DFT results

When a Zn atom (bonded to 4 O at 1.90 to 2.09 Å) in low-density amorphous InGaZnO₄ (5.53 g/cm³) (no defects, quench #8) is calculated with HSE06 on r2SCAN geometries (remark: such values missed their lab check; a learned potential made the glass), the ⁶⁷Zn quadrupole coupling C_Q (eQV_zz/h) is 35.8 MHz.